## otherwise H-covered Ge(001)-2×1, reaction B2H6(g) → BH3* + BH3(g) (dissociative adsorption; one BH3 stays on the Ge atom) at the two atoms of one dimer (bare Ge and bare P), 2.56 nm² cell
HSE06-D3(BJ)//r²SCAN+rVV10 results
remark: not checked against measurements
adsorption energy before reaction (negative if bound): -0.32 eV
reaction energy ΔE, separated reactants → separated products: 1.34 eV
reaction energy at the most stable site found, from separated reactants to separated products: 0.68 eV

## prereactive complex in the gas-phase abstraction reaction of Ta(CH<sub>3</sub>O)<sub>5</sub> with CH<sub>3</sub> forming Ta(CH<sub>3</sub>O)<sub>4</sub>(HCHO) and CH<sub>4</sub>, doublet
ωB97X-D3(BJ) results
distance between the C and H atoms whose bond is broken in the reaction: 1.10 Å
Mayer bond order of the reaction's scissile C–H bond: 0.96
C-H internuclear distance for the bond formed in going from reactants to products: 2.88 Å
C-H Mayer bond order (bond formed by the reaction): 0.00

## SiO2 on Si3N4, N atom (bonded to 3 Si at 1.71 to 2.06 Å; 3.2 Å from the defect's centre; 3.2 Å into the amorphous Si3N4 from the interface) at an O vacancy (charge -1; spin moment 1 μB; 0.3 Å into the amorphous Si3N4 from the interface) in a stack
HSE06 ΔSCF results
remark: atoms' shifts narrowly missed their lab check; one small model of the interface; the mean of any spin-split line; the carrier is trapped on other atoms nearby
ΔE<sub>B</sub>(N 1s) referenced to the average line position inside the a-Si<sub>3</sub>N<sub>4</sub> layer without the defect: -1.13 eV

## the transition state for diffusion of O into the Si/Ti-terminated Ti5Si3(0001) surface, the most weakly bound atom of an adsorbed layer of 4.2 O atoms/nm² (2 per cell), with the others left on the surface, between its most stable site on the surface and that up to 2.15 Å deep
rev-vdW-DF2 results
remark: the saddle leads to a state with another adatom moved
vertical position of O above the clean surface's outermost atoms: -0.02 Å
distance from the oxygen atom to its nearest titanium neighbor: 1.80 Å
distance between O and its nearest O neighbour in the adsorbed layer: 2.41 Å
Bader charge on O: -1.21 e

## NbSi<sub>2</sub> (P6<sub>2</sub>22), vacancy-assisted Cu migration, on Nb's site, paired with a vacancy of Nb
DFT-r2SCAN results
Bader charge on Cu at the saddle point: -0.40 e
transition-state copper magnetic moment: 0 μ_B
transition-state relaxation volume: 4.0 Å³
shortest Cu-Si interatomic distance at the saddle point: 2.22 Å
shortest Cu-Nb interatomic distance at the saddle point: 2.65 Å

## p(2×2) asymmetric-dimer reconstruction of clean Ge(100), C atom (bonded to 3 H and N; one of 8 alike) of intact adsorbed Zr(NMe2)4, coverage 0.78 per nm²
r²SCAN ΔSCF on r²SCAN+rVV10 geometries results
remark: its lab check passed, but had no case like this
E<sub>B</sub>(C 1s) (adsorbate-free surface E<sub>vac</sub> = 0, calibrated to one experimental line): 290.52 eV

## O vacancy with added H and OH near the interface of Si4O5N2 on Si(001), 0.3 Å into the amorphous Si4O5N2 from interface 1
DFT-HSE06 results
remark: one site in one model; its depth differs with its charge
total spin magnetisation in charge state 0: 0.00 μ_B

## bare Si(100), with buckled dimers (p(2×2)), one impact of a neutral 35 eV Ar atom, incident along the normal, aimed at a point 0.1 Å from the middle of the widest gap between the top atoms, on a line that passes 2.00 Å from Si 1.4 Å below the top and 0.10 Å from Si 2.7 Å below the top, slab at 0 K, depths below the host's highest atom, negative above it
r²SCAN molecular dynamics results
remark: one trajectory, not a mean
kinetic energy (KE) of the substrate atoms at a simulation time of 31.1 fs: 7.49 eV
kinetic energy (KE) of the substrate atoms at a simulation time of 38.8 fs: 22.61 eV
kinetic energy (KE) of the substrate atoms at a simulation time of 201.2 fs: 4.40 eV
kinetic energy (KE) of the substrate atoms at a simulation time of 369.2 fs: 4.35 eV
kinetic energy (KE) of the substrate atoms at a simulation time of 528.2 fs: 3.14 eV
kinetic energy (KE) of the substrate atoms at a simulation time of 651.2 fs: 2.22 eV

## GaAs, Hf<sub>Ga</sub> defect, charge 0, spin 1/2, about D2 symmetry, nucleus: Ga with 4 As at 2.44 to 2.46 Å, 4.07 Å from the atom with the most spin, mean of 4 alike
DFT-HSE06 results
remark: the isotropic part lacks core polarization
principal value of A(⁶⁹Ga) closest to zero: 199 MHz
⁶⁹Ga principal hyperfine coupling constant (second largest in magnitude): 199 MHz
⁶⁹Ga A-tensor eigenvalue of largest magnitude: 211 MHz

## amorphous SiO<sub>2</sub> slab bearing 1.4 free OH groups per square nanometer, one impact of a neutral 25 eV Xe atom, incident along the normal, on a line that passes 0.34 Å from O 0.6 Å below the top and 1.46 Å from Si 1.2 Å below the top, slab at 0 K, depths below the host's highest atom, negative above it
r²SCAN molecular dynamics results
remark: the total energy wasn't well conserved; one trajectory, not a mean; a learned potential made the glass
net potential-energy increase ΔE<sub>p</sub> after 1.3 fs: -0.03 eV
net potential-energy increase ΔE<sub>p</sub> after 11.8 fs: 0.08 eV
net potential-energy increase ΔE<sub>p</sub> after 22.3 fs: 1.01 eV
net potential-energy increase ΔE<sub>p</sub> after 34.3 fs: 4.37 eV
net potential-energy increase ΔE<sub>p</sub> after 37.3 fs: 5.09 eV
net potential-energy increase ΔE<sub>p</sub> after 47.8 fs: 7.62 eV

## amorphous Ga2O3, O atom (bonded to 3 Ga; 2.71 Å from the defect) at interstitial H (charge -1; as H on metal; nearest metals Ga at 1.5 Å, Ga at 2.2 Å, Ga at 2.7 Å, Ga at 2.8 Å and Ga at 2.9 Å)
DFT-r2SCAN results
remark: not checked against measurements; a learned potential made the glass; usually not the lowest form at this charge; without the cell's charged background, about 0.2 eV higher per unit of positive charge; with the core hole its sign may differ
initial-state oxygen 1s core-electron binding energy minus its mean value in the film without defects: -0.61 eV
initial-state chemical shift of the O 1s XPS binding energy from the same atom's defect-free value: 0.16 eV

## bare Mo(110) surface, C atom (in C6H18HfN3; bonded to 3 H and N; C-N 1.45 Å) of the adsorbed product of the step Hf(NMe2)4 → Hf(NMe2)3* + NMe2*, coverage 0.89 per nm²
PBEsol ΔSCF on r²SCAN+rVV10 geometries results
remark: not checked against measurements; the product may have lower forms; the hole is probably overscreened in this small cell; a charge-transfer final state, so the main line may lie higher
core-level C 1s binding-energy shift (relative to C bonded to 3 H and N in gaseous Hf(NMe2)4, a mean over 8 such atoms, after adding the adsorbate-free surface's work function): -0.35 eV